Simulation summary

formula, space group, system, method, lowest optical-branch frequency at the BZ center (negative for an imaginary mode) [1/cm]
InGa2AlSb2As2, Cm, -, SevenNet-0 (machine-learned potential), 53.38
Rb2SCl4I2, I4/mmm, -, r2SCAN meta-GGA, 15.45
YGaO2S, P4mm, -, DFT (PBEsol), 157.5
Ti3CuAl2, P3m1, -, DFT (PBEsol), 75.73
Sr2IrCuN2, Pmmm, lattice fixed to that of Ca2IrCuN2, DFT (PBEsol), 85.74
MgCd7SSe7, P3m1, (0001) in-plane biaxial strain of -0.5%, HSE06 hybrid DFT, 18.20
Ir2Si, Fm-3m, -, vdW-DF3-opt1, 157.2
BaSrLa2Pt8, Immm, lattice fixed to that of BaSrLa2Au8, PET-MAD-S 1.6 (machine-learned potential), 29.64